Calculated properties

Formula & System & Functional & Remark & Result \\
\hline
freestanding ZrO$_{2}$ membrane with (111) faces and 10 cation layers, derived from the polar oIII polymorph (Pca2_1) & P$_{s}$ along c, 1 × (F⁻ adsorbed on the + face, F replacing O on the − face) per cell of area 46 Å² & r2SCAN+rVV10 & not checked against measurements; the k-mesh can miss a band edge & E$_{ea}$ relative to the bulk conduction-band edge (positively polarised face) 3.09 eV; depth of the bulk conduction band minimum below the vacuum level of the negative polar face 2.67 eV \\
free-standing (110) slab of monoclinic (P21/c) HfO$_{2}$ with 7 cation layers & clean surface & one-shot HSE06 on r2SCAN+rVV10 orbitals and geometries & not checked against measurements; the k-mesh can miss a band edge & χ (from bulk CBM, face with higher E$_{vac}$) 1.25 eV; electron affinity (EA) based on the bulk conduction band edge, on the side where the vacuum level is lower 1.19 eV \\
free-standing (111) slab of monoclinic (P21/c) Hf$_{0.5}$Zr$_{0.5}$O$_{2}$ with 2 cation layers & Hf/Zr in alternate layers, double-sided adsorption, 4 H$_{2}$O per side, cell area 49 Å² & r2SCAN+rVV10 & not checked against measurements; sensitive to the arrangement of H; the k-mesh can miss a band edge & χ (from bulk CBM, face with higher E$_{vac}$) 2.24 eV; electron affinity (EA) based on the bulk conduction band edge, on the side where the vacuum level is lower 2.08 eV \\